First-principles data

We ran MACE-MPA-0 (machine-learned potential) on NbAs2 (space group C2/m) (started as C2) and found that its bulk modulus B is 141 GPa.
We ran r2SCAN on orthorhombic ScY2Ga2N5 (space group Imm2) and found that its bulk modulus B is 142 GPa.
We ran MACE-MPA-0 (machine-learned potential) on tetragonal ScPd2Co (space group P4/mmm) and found that its bulk modulus B is 137 GPa.
We ran PBEsol on rhombohedral Ti2SbBi (space group R-3m) and found that its bulk modulus B is 90 GPa.
We ran PBEsol on trigonal BaBiSbO6 (space group P312) and found that its bulk modulus B is 84 GPa.
We ran r2SCAN on CdMg7S6Se2 (space group P3m1) and found that its bulk modulus B is 58 GPa.
We ran MACE-MPA-0 (machine-learned potential) on BAl4PSb4 (space group R3m) and found that its bulk modulus B is 63 GPa.
When cubic BeHg3S4 (space group P-43m) is calculated with PBEsol, the bulk modulus B is 68 GPa.
We ran PBEsol on VCr2MgB4 (space group Pmmm) and found that its bulk modulus B is 199 GPa.
We ran BEEF-vdW on CsRhS2 (space group R3m) and found that its bulk modulus B is 59 GPa.
When Ba3LaZn4 (space group P4/mmm) is calculated with PET-OMat-S (machine-learned potential), the bulk modulus B is 25 GPa.
When CrPt4NiP (space group P4/mmm) is calculated with PBEsol, the bulk modulus B is 238 GPa.